formula, space group, case, theory, remark, result
Sc2SbSe, R-3m, -, DFT (LDA), -, mean density of states in a window of roughly ±0.2 eV centred on EF 0.494 states/eV per atom; Fermi velocity averaged over the Fermi surface 4.735 10⁵ m/s
ordered AlAs0.2Sb0.8, Imm2, "O(i)^0 center, 50-atom cell", DFT-HSE06, -, calculated largest Eg near the Fermi energy 1.230 eV; calculated highest occupied to lowest unoccupied eigenvalue gap 0.000 eV
ordered YIn0.2Al0.8, P4/mmm, "V(Y)^0 center (site 1 of 3), 40-atom cell, from the pure elements", MS0, doubtful: it includes the strain energy of another functional's geometry, defect formation energy 1.54 eV
TaYN2, R-3m, "(10-10) facet, 4.6 Å film", DFT-r2SCAN, -, E_vac − EF 3.47 eV